Computed values

Formula  Symmetry  Functional  Result
hexagonal ScPtAl  P6̄2m  PET-MAD-S 1.6 (machine-learned potential)  elastic stiffness constant C44 75.65 GPa; Poisson's ratio (Voigt–Reuss–Hill average) 0.380; speed of sound (longitudinal, polycrystalline) 4.225 km/s; vt (polycrystal) 1.860 km/s; Debye temperature ΘD from the average sound velocity 240.7 K
Rb2CdF4  I4/mmm  PET-MAD-S 1.6 (machine-learned potential)  elastic stiffness constant C44 12.81 GPa; Poisson's ratio (Voigt–Reuss–Hill average) 0.319; speed of sound (longitudinal, polycrystalline) 3.903 km/s; vt (polycrystal) 2.011 km/s; Debye temperature ΘD from the average sound velocity 250.3 K
CsCaAt3  P63/mmc  DFT (PBEsol)  elastic stiffness constant C44 -2.33 GPa
tetragonal SrCu₂O₂  I4₁/amd  PET-OMAD-S (machine-learned potential)  elastic stiffness constant C44 19.45 GPa; highest Gamma-point phonon wavenumber of the calculated cell 607.9 cm^-1; Poisson's ratio (Voigt–Reuss–Hill average) 0.361; speed of sound (longitudinal, polycrystalline) 4.353 km/s; vt (polycrystal) 2.029 km/s; Debye temperature ΘD from the average sound velocity 280.6 K
delafossite ScCuO₂  R3̄m  PET-OMAD-S (machine-learned potential)  elastic stiffness constant C44 7.49 GPa; Poisson's ratio (Voigt–Reuss–Hill average) 0.394
PbSi6C7  R3m  DFT (PBEsol)  elastic stiffness constant C44 119.1 GPa; Poisson's ratio (Voigt–Reuss–Hill average) 0.197; speed of sound (longitudinal, polycrystalline) 9.057 km/s; vt (polycrystal) 5.564 km/s; Debye temperature ΘD from the average sound velocity 814.5 K
tetragonal BeZn₂HgTe₄  P4̄2m  PET-OMat-S (machine-learned potential)  elastic stiffness constant C44 28.82 GPa; Poisson's ratio (Voigt–Reuss–Hill average) 0.289; speed of sound (longitudinal, polycrystalline) 3.463 km/s; vt (polycrystal) 1.887 km/s; Debye temperature ΘD from the average sound velocity 203.2 K
tetragonal Mn₂CdSi  P4/mmm  PET-OMat-S (machine-learned potential)  elastic stiffness constant C44 65.39 GPa; Poisson's ratio (Voigt–Reuss–Hill average) 0.386; speed of sound (longitudinal, polycrystalline) 4.534 km/s; vt (polycrystal) 1.955 km/s; Debye temperature ΘD from the average sound velocity 272.6 K
tetragonal Sr₂SbBr  P4/mmm  MACE-MPA-0 (machine-learned potential)  elastic stiffness constant C44 13.17 GPa; Poisson's ratio (Voigt–Reuss–Hill average) 0.282; speed of sound (longitudinal, polycrystalline) 3.575 km/s; vt (polycrystal) 1.968 km/s; Debye temperature ΘD from the average sound velocity 197.3 K
rhombohedral Co₂NiAl₂  R3m  PET-OMat-S (machine-learned potential)  elastic stiffness constant C44 64.36 GPa; Poisson's ratio (Voigt–Reuss–Hill average) 0.321; speed of sound (longitudinal, polycrystalline) 6.110 km/s; vt (polycrystal) 3.136 km/s; Debye temperature ΘD from the average sound velocity 459.8 K
Pd3Co2CuIn6  R-3  SevenNet-l3i5 (machine-learned potential)  elastic stiffness constant C44 40.59 GPa; Poisson's ratio (Voigt–Reuss–Hill average) 0.431
Ca2PCl  R-3m  PET-OMat-S (machine-learned potential)  elastic stiffness constant C44 15.28 GPa; Poisson's ratio (Voigt–Reuss–Hill average) 0.255; speed of sound (longitudinal, polycrystalline) 5.072 km/s; vt (polycrystal) 2.908 km/s; Debye temperature ΘD from the average sound velocity 325.2 K